First-principles data

| Compound | Case | Functional | Remark | Barrier to migrate 10 Å from its lowest site [eV] |
|---|---|---|---|---|
| single Rh interstitial in low-density amorphous SiO2 | charge: 0, configurational average over supercells | PBEsol on r²SCAN geometries | not checked against measurements; the glass is a bond-switching model | 1.39 |